Calculated properties

| Compound | Symmetry | Theory | Result |
|---|---|---|---|
| C11H19Cl2FeN2PS | P-1 | r2SCAN+rVV10 | EFG V_zz (Fe) 16.0 ×10²¹ V/m²; η_Q(Fe) 0.28; EFG V_zz (P) 5.94 ×10²¹ V/m²; η_Q(P) 0.63; EFG V_zz (S) 17.9 ×10²¹ V/m²; η_Q(S) 0.36 |
| Rb4PbMg3F12 | Im-3m | DFT-r2SCAN | EFG V_zz (Rb) 3.98 ×10²¹ V/m²; η_Q(Rb) 0.00; magnitude of e²qQ/h at the Rb site 12.8 MHz; highest Rb NQR frequency 6.42 MHz; EFG V_zz (Pb) 0.00 ×10²¹ V/m²; EFG V_zz (Mg) -2.51 ×10²¹ V/m² |
| Y2MgZrO | P4/mmm | DFT-r2SCAN | EFG V_zz (Y) 3.48 ×10²¹ V/m²; η_Q(Y) 0.56; EFG V_zz (Mg) -0.09 ×10²¹ V/m²; η_Q(Mg) 0.00; magnitude of e²qQ/h at the Mg site 0.456 MHz; highest Mg NQR frequency 0.137 MHz |
| La2Ni4InSi3 | P-4m2 | DFT-r2SCAN | EFG V_zz (La) 7.15 ×10²¹ V/m²; η_Q(La) 0.33; magnitude of e²qQ/h at the La site 35.6 MHz; highest La NQR frequency 7.54 MHz; EFG V_zz (In) -9.41 ×10²¹ V/m²; η_Q(In) 0.00 |
| CeYAc2O6 | P2_1/c | r2SCAN+U | EFG V_zz (Y) -3.26 ×10²¹ V/m²; η_Q(Y) 1; EFG V_zz (Ac) -34.1 ×10²¹ V/m²; η_Q(Ac) 0.65 |
| CsDyCdTe3 | Cmcm | r2SCAN+rVV10 | EFG V_zz (Cs) 3.21 ×10²¹ V/m²; η_Q(Cs) 0.23; magnitude of e²qQ/h at the Cs site 0.266 MHz; highest Cs NQR frequency 0.057 MHz; EFG V_zz (Cd) -5.04 ×10²¹ V/m²; η_Q(Cd) 0.42 |
| CsTaTeO6 | P312 | DFT-r2SCAN | EFG V_zz (Cs) -11.0 ×10²¹ V/m²; η_Q(Cs) 0.00; magnitude of e²qQ/h at the Cs site 0.909 MHz; highest Cs NQR frequency 0.195 MHz; EFG V_zz (Ta) 10.8 ×10²¹ V/m²; η_Q(Ta) 0.00 |
| ZrTi2Rh4As4 | Pm | DFT-r2SCAN | EFG V_zz (Zr) -6.04 ×10²¹ V/m²; η_Q(Zr) 0.72; magnitude of e²qQ/h at the Zr site 25.7 MHz; highest Zr NQR frequency 7.12 MHz |